Calculated properties

| compound | symmetry | method | remark | computed band gap E_g [eV] |
|---|---|---|---|---|
| Ni3SnN | Pm-3m | r2SCAN meta-GGA | - | 0.0 |
| Nd3AsTe3 | R3c | HSE06 hybrid DFT | 4f levels left out | 1.2 |
| CsBa2La11Cu20Au4 | R-3m | DFT (PBEsol) | - | 0.0 |
| YGaS2 | R-3m | HSE06 hybrid DFT | - | 1.4 |
| Cu2SiSe3 | Cc | HSEsol | - | 1.5 |
| BaPbTe2 | Fd-3m | r2SCAN meta-GGA | - | 2.3 |
| Cs2Ti5O10 | Cmcm | r2SCAN meta-GGA | - | 0.0 |
| AgZn6AlTe2S6 | Pmn21 | HSE06 hybrid DFT | - | 2.8 |